Computed values

At the MS2 level, LaNiAs2 in P4/nmm (remark: doubtful: it includes the strain energy of another functional's geometry) shows a formation energy from the elements of -0.96 eV atom⁻¹. At the MACE-MPA-0+D3(BJ) (machine-learned potential) level, GeH3Br in No. 36 (remark: doubtful: it relaxed to a cell whose proportions differ from the given one's by over 8%) shows a formation energy from the elements of -0.26 eV atom⁻¹. At the MACE-MPA-0 (machine-learned potential) level, ScSmP2 in No. 166 shows a formation energy from the elements of -1.52 eV atom⁻¹. At the r²SCAN+rVV10 level, Sr2Zr2N5 in P4/mmm shows a formation energy from the elements of -1.07 eV atom⁻¹. According to hybrid DFT (HSE06), ZnNi2Mo in No. 123 (remark: doubtful: it includes the strain energy of another functional's geometry) has a formation energy from the elements of -0.06 eV atom⁻¹. At the WC level, WMoSi2C4 in No. 156 (remark: doubtful: it includes the strain energy of another functional's geometry) shows a formation energy from the elements of 0.19 eV atom⁻¹. According to DFT (LDA), Hf3ScAs2 in P-4m2 (remark: doubtful: it includes the strain energy of another functional's geometry) has a formation energy from the elements of -0.80 eV atom⁻¹. According to DFT (PBEsol), Sc6GeC in P2/m has a formation energy from the elements of -0.22 eV atom⁻¹. According to DFT (PBEsol), Cu5NiRu2 in No. 156 has a formation energy from the elements of 0.16 eV atom⁻¹. According to GAM, NiIr2Ti in No. 119 has a formation energy from the elements of -0.39 eV atom⁻¹. According to SevenNet-0 (machine-learned potential), NiPdFeMn in No. 10 (remark: not the ground state) has a formation energy from the elements of -0.03 eV atom⁻¹. According to mBEEF, MgLi2GeS4 in No. 82 (remark: doubtful: it includes the strain energy of another functional's geometry) has a formation energy from the elements of -1.22 eV atom⁻¹. At the rMS-RPBEl level, Ga2B3N5 in No. 8 (remark: doubtful: it includes the strain energy of another functional's geometry) shows a formation energy from the elements of -0.52 eV atom⁻¹. According to DFT (LDA), CdZn4Hf6Si in No. 65 (remark: doubtful: it includes the strain energy of another functional's geometry) has a formation energy from the elements of -0.23 eV atom⁻¹. At the optB86b-vdW level, CaZrSi2O7 in C2 (remark: doubtful: it includes the strain energy of another functional's geometry) shows a formation energy from the elements of -3.29 eV atom⁻¹. At the RPA@r²SCAN level, CIN in No. 160 shows a formation energy from the elements of 0.48 eV atom⁻¹. Experimentally, CIN (R3m) has a formation enthalpy of 166.2 kJ/mol (298 K). At the MACE-MPA-0 (machine-learned potential) level, V3Si5C8 in No. 156 shows a formation energy from the elements of -0.07 eV atom⁻¹. According to SevenNet-l3i5 (machine-learned potential), Ni2Fe7 in No. 164 has a formation energy from the elements of -0.05 eV atom⁻¹. According to BLYP, PbAg8 in No. 139 (remark: doubtful: it includes the strain energy of another functional's geometry) has a formation energy from the elements of 0.11 eV atom⁻¹. According to DFT (r2SCAN), Pd18Re2MgLi3 in No. 107 has a formation energy from the elements of -0.14 eV atom⁻¹. According to RPA@r²SCAN, AsSb in No. 12 has a formation energy from the elements of 0.01 eV atom⁻¹. At the WC level, CuAu2 in No. 63 (remark: doubtful: it includes the strain energy of another functional's geometry) shows a formation energy from the elements of -0.02 eV atom⁻¹. According to BEEF-vdW, Sn2Cd3S3Te2 in No. 160 (remark: doubtful: it includes the strain energy of another functional's geometry) has a formation energy from the elements of -0.37 eV atom⁻¹. According to r²SCAN+D3(BJ), ordered HgSe0.75S0.25 in No. 2 has a formation energy from the elements of -0.21 eV atom⁻¹.